Task: estimate the r²SCAN+rVV10 result for a freestanding (100)-oriented HfO2 thin film 6 cation layers thick, cut from the ferroelectric orthorhombic Pca2_1 phase (polar axis ∥ c, uncapped, 1×2 cell, Hf-site Ba doping in the surface cation plane, 1 Ba and 1 O vacancy per 51 Å²) (remark: not checked against measurements; the doped film is only metastable).
Answer: average bond-vector distortion on doping, cation layer 1 counted from the dopant side 0.70 angstrom, average bond-vector distortion on doping, cation layer 2 counted from the dopant side 0.26 angstrom, average bond-vector distortion on doping, cation layer 3 counted from the dopant side 0.07 angstrom, average bond-vector distortion on doping, cation layer 4 counted from the dopant side 0.03 angstrom, average bond-vector distortion on doping, cation layer 5 counted from the dopant side 0.02 angstrom and average bond-vector distortion on doping, cation layer 6 counted from the dopant side 0.01 angstrom

Task: estimate the r²SCAN+rVV10 result for an M-phase (P21/c) ZrO2 (-111) film with 6 layers of metal ions and vacuum on both sides (unpassivated, 1 Ti on Zr sites per 44 Å² surface cell, dopants in the top cation layer) (remark: not checked against measurements).
Answer: average bond-vector distortion on doping, cation layer 1 counted from the dopant side 0.15 angstrom, average bond-vector distortion on doping, cation layer 2 counted from the dopant side 0.03 angstrom, average bond-vector distortion on doping, cation layer 3 counted from the dopant side 0.01 angstrom, average bond-vector distortion on doping, cation layer 4 counted from the dopant side 0.01 angstrom, average bond-vector distortion on doping, cation layer 5 counted from the dopant side 0.00 angstrom and average bond-vector distortion on doping, cation layer 6 counted from the dopant side 0.00 angstrom

Q: What does r²SCAN+rVV10 give for a (100)-cut slab of B1-MgO (Fm-3m) with 7 cationic layers and vacuum on both sides (3×3 lateral cell (79 Å²), no adsorbates, 1 substitutional Ca at Mg sites, dopants in the film centre) (remark: not checked against measurements)?
A: The mean Δ bond vector, doped vs undoped, cation layer 1 from the surface, symmetrized over both faces is 0.00 angstrom, the mean Δ bond vector, doped vs undoped, cation layer 2 from the surface, symmetrized over both faces is 0.01 angstrom, the mean Δ bond vector, doped vs undoped, cation layer 3 from the surface, symmetrized over both faces is 0.03 angstrom and the mean Δ bond vector, doped vs undoped, cation layer 4 from the surface, symmetrized over both faces is 0.05 angstrom.

Q: What does r²SCAN+rVV10 give for an M-phase (P21/c) HfO2 (-111) film with 6 layers of metal ions and vacuum on both sides (with 2 H2O taken up on each face, doped with 1 Ti for Hf per 44 Å² cell, dopants in the second cation layer) (remark: not checked against measurements)?
A: The average bond-vector distortion on doping, cation layer 1 counted from the dopant side is 0.03 angstrom, the average bond-vector distortion on doping, cation layer 2 counted from the dopant side is 0.07 angstrom, the average bond-vector distortion on doping, cation layer 3 counted from the dopant side is 0.02 angstrom, the average bond-vector distortion on doping, cation layer 4 counted from the dopant side is 0.01 angstrom, the average bond-vector distortion on doping, cation layer 5 counted from the dopant side is 0.00 angstrom and the average bond-vector distortion on doping, cation layer 6 counted from the dopant side is 0.00 angstrom.